optB88-vdW gives γ-Nb4N3 a density of electronic states g(E) within roughly 0.2 eV on either side of the Fermi level of 0.413 states/eV per atom.
PBEsol predicts that tetragonal Hg2GePbBi4 (I-4, No. 82) has a density of electronic states g(E) within roughly 0.2 eV on either side of the Fermi level of 0.236 states/eV per atom.
PBEsol+U predicts that rhombohedral GdYIr3Ga (R3m, No. 160) (P = 8 GPa) has a density of electronic states g(E) within roughly 0.2 eV on either side of the Fermi level of 0.536 states/eV per atom, a spin polarization P close to the Fermi level of 2.55 % and a maximum atom-resolved spin moment of 6.917 μ_B.
HSE06 predicts that orthorhombic TiIrPtAu (Pmmm, No. 47) has a density of electronic states g(E) within roughly 0.2 eV on either side of the Fermi level of 0.163 states/eV per atom, a mean carrier speed at the Fermi energy of 5.058 10⁵ m/s, an isotropic shear modulus μ (Hill approximation) of 121.6 GPa, a Hill-averaged Young's modulus of 314.5 GPa, a ν (Hill average) of 0.293 and an aggregate compressional wave velocity V_P of 4.899 km/s.
r2SCAN+SOC predicts that tetragonal Ti2VAu (P4_2/mmc, No. 131) has a density of electronic states g(E) within roughly 0.2 eV on either side of the Fermi level of 0.763 states/eV per atom.
SCAN+rVV10 gives tetragonal CaCrMnP2 (I-4m2, No. 119) ((100) in-plane biaxial strain of -3%) a density of electronic states g(E) within roughly 0.2 eV on either side of the Fermi level of 0.407 states/eV per atom, a spin polarization P close to the Fermi level of -9.29 % and a maximum atom-resolved spin moment of 1.951 μ_B.
optB88-vdW gives tetragonal NiSn4 (I4/mmm, No. 139) ((001) in-plane biaxial strain of +2.4%) a density of electronic states g(E) within roughly 0.2 eV on either side of the Fermi level of 0.547 states/eV per atom, a strain energy per atom of 10.34 meV/atom and a half-trace of the in-plane stress tensor (compression negative) of 2.851 GPa.
AM05 predicts that Ti3Pt2PdCu2Al (Amm2) has a density of electronic states g(E) within roughly 0.2 eV on either side of the Fermi level of 0.918 states/eV per atom.
PBEsol gives orthorhombic W2RhNi (Pmm2, No. 25) a density of electronic states g(E) within roughly 0.2 eV on either side of the Fermi level of 0.663 states/eV per atom, a mean carrier speed at the Fermi energy of 4.355 10⁵ m/s, an isotropic shear modulus μ (Hill approximation) of 133.8 GPa, a Hill-averaged Young's modulus of 349.8 GPa, a free-carrier plasma energy averaged over all directions of 5.545 eV and an orientationally averaged ρλ figure of merit of 8.306 10⁻¹⁶ Ω m².
rev-vdW-DF2 predicts that hexagonal Zr3RuAl3Sn2 (P-62m, No. 189) has a density of electronic states g(E) within roughly 0.2 eV on either side of the Fermi level of 0.624 states/eV per atom.
SOGGA predicts that Sn2ScSbS5 (R3m) has a density of electronic states g(E) within roughly 0.2 eV on either side of the Fermi level of 0.104 states/eV per atom.
WC gives NiCuSb2 (P-3m1) a density of electronic states g(E) within roughly 0.2 eV on either side of the Fermi level of 0.380 states/eV per atom and a mean carrier speed at the Fermi energy of 7.226 10⁵ m/s.